Simulation summary

Ag2CaO4 in I41/a, no. 88 | r2SCAN | volume 13 Å³/atom